Simulation summary

Compound & Symmetry & Functional & net magnetic moment μ [μB per atom] \\
\hline
KPd3S2Tl & R-3m, no. 166 & r2SCAN & 0.00 \\
CaGaPt & Pnma, no. 62 & r2SCAN & 0.00 \\
KO6SrTaTc & F-43m, no. 216 & r²SCAN+rVV10 & 0.00 \\
C3KO2V4 & R-3m, no. 166 & r2SCAN & 0.00 \\